r2SCAN predicts that Pt6Cu5Al (space group Cmmm) has an a of 3.952 Å, a b lattice parameter of 11.82 Å, a c of 6.959 Å, a density of 15.48 g/cm³, a ⟨d$_{NN}$⟩ of 2.600 Å and a shortest interatomic contact of 2.589 Å.
r2SCAN gives Al$_2$As$_3$In$_2$P (11$\bar{2}$0) (space group P3m1, trigonal) (film thickness 10.3 Å) a calculated smallest direct gap of 1.599 eV.
optB88-vdW predicts that a substitutional Ti impurity at the Zr site (3-fold site) in AlC$_2$Zr$_3$ MAX phase (space group P6$_3$/mmc, hexagonal) (substitution level 1/24) has a D(E) averaged from about 0.4 eV below to about 0.4 eV above E$_F$ of 0.311 states/eV per atom.
MACE-MPA-0 (machine-learned potential) gives Ag2In2Sn (space group P4/mbm) a ΔE$_f$ of 0.02 eV per atom.